{"formula": "YCa2SbO6", "sg": "#146", "xc": "SG4", "mean electronic relative permittivity": 3.927, "long-wavelength refractive index (mean over directions)": 1.982, "birefringence (extraordinary less ordinary index)": -0.027}
{"formula": "CsIrTe2", "sg": "#166", "case": "uniaxially strained by +2.25% along [0001], zero transverse strain", "xc": "DFT (PBEsol)", "remark": "doubtful", "mean electronic relative permittivity": 13.31, "long-wavelength refractive index (mean over directions)": 3.648}